Simulation summary

[r2SCAN+rVV10] TaTe4I (P-1, #2): mean Bader basin volume (Ta) = 14.7 Å³, mean Bader basin volume (Te) = 34.9 Å³, mean Bader basin volume (I) = 41.7 Å³
[r2SCAN+U] Fe2In2O7 (Fd-3m, #227): mean Bader basin volume (Fe) = 6.9 Å³, mean Bader basin volume (In) = 11.6 Å³, mean Bader basin volume (O) = 11.7 Å³
[DFT (r2SCAN)] Ca2BiIrO6 (R-3): mean Bader basin volume (Ca) = 12.2 Å³, mean Bader basin volume (Bi) = 17.6 Å³, mean Bader basin volume (Ir) = 11.4 Å³, mean Bader basin volume (O) = 13.6 Å³
[r2SCAN+U] vanadium(III) metaphosphate (VP3O9) (P212121, #19): mean Bader basin volume (V) = 8.0 Å³, mean Bader basin volume (P) = 2.8 Å³, mean Bader basin volume (O) = 15.2 Å³
[DFT (r2SCAN)] SrLaRh5As2 (P4/mmm, #123): mean Bader basin volume (Sr) = 17.5 Å³, mean Bader basin volume (La) = 18.1 Å³, mean Bader basin volume (Rh) = 18.8 Å³, mean Bader basin volume (As) = 18.4 Å³
[DFT (r2SCAN)] BaTiCuAs2 (I-4m2, #119): mean Bader basin volume (Ba) = 27.3 Å³, mean Bader basin volume (Ti) = 11.6 Å³, mean Bader basin volume (Cu) = 15.5 Å³, mean Bader basin volume (As) = 29.2 Å³
[DFT (r2SCAN)] LaAgGa3 (I-4m2, #119): mean Bader basin volume (La) = 23.2 Å³, mean Bader basin volume (Ag) = 21.3 Å³, mean Bader basin volume (Ga) = 19.2 Å³
[r2SCAN+rVV10] GaSi2HS (R3m, #160): mean Bader basin volume (Ga) = 15.5 Å³, mean Bader basin volume (Si) = 18.8 Å³, mean Bader basin volume (H) = 13.1 Å³, mean Bader basin volume (S) = 30.2 Å³
[DFT (r2SCAN)] MoMnIr2 (P4/mmm): mean Bader basin volume (Mo) = 12.6 Å³, mean Bader basin volume (Mn) = 9.8 Å³, mean Bader basin volume (Ir) = 17.0 Å³
[r2SCAN+rVV10] Sr2GaBi4 (I4/mmm, #139): mean Bader basin volume (Sr) = 20.6 Å³, mean Bader basin volume (Ga) = 25.9 Å³, mean Bader basin volume (Bi) = 40.6 Å³
[r2SCAN+rVV10] C18H16ClN2OP (P-1, #2): mean Bader basin volume (C) = 11.1 Å³, mean Bader basin volume (H) = 6.4 Å³, mean Bader basin volume (P) = 5.0 Å³, mean Bader basin volume (O) = 19.0 Å³, mean Bader basin volume (N) = 14.9 Å³, mean Bader basin volume (Cl) = 32.8 Å³
[DFT (r2SCAN)] La2Ni3PtSb4 (P-4m2, #115): mean Bader basin volume (La) = 22.2 Å³, mean Bader basin volume (Ni) = 15.4 Å³, mean Bader basin volume (Pt) = 23.1 Å³, mean Bader basin volume (Sb) = 23.9 Å³